r²SCAN predicts that CuCdScO₃ [P3m1] (under 8 GPa) has an a-axis lattice constant of 3.209 Å, a c lattice constant of 7.507 Å, a density ρ of 6.671 g/cm^3, a mean distance to the closest neighbouring atom of 2.152 Å and a mean bond length between the Sc site and its 6 nearest neighbours of 2.133 Å.

LDA (VWN) predicts that SrZrO₂Te [P4/mmm] has a CBM effective mass of 0.28 m₀.